Simulation summary

Zr5Bi4 (space group No. 87) by r2SCAN+rVV10 -> net spin moment 0.30 μB/atom